Calculated properties

crystal  space group  case  functional  result
tetragonal Sr$_{2}$ScTaO$_{6}$  P4/mmm  -  SevenNet-0 (machine-learned potential)  B$_{0}$ 149 GPa
TaVSe2Te2  P-6m2  on the lattice of TaNbSe2Te2  LDA (VWN)  net magnetic moment μ 0.1 μB per atom
tetragonal BST50  I4mm  under uniaxial strain of +1.5% in the [100] direction  DFT-PBEsol  lattice parameter c 7.881 Å; mass density 5.615 g/cm3; average nearest-neighbor distance 2.093 Å; shortest O–X distance (X in the first shell) 1.880 Å; longest O bond length in the first coordination shell 2.061 Å; avg. transverse strain ε$_{T}$ -0.436 %
anti-K2NiF4-type Ca$_{4}$Sb$_{2}$O  -  +1.6% (001) biaxial strain  DFT-PBEsol  calculated smallest valence-to-conduction band gap at the same k-point 1.135 eV